According to r²SCAN, Pb3TlSe3S in #221 has a cell volume per atom of 28 A^3/atom.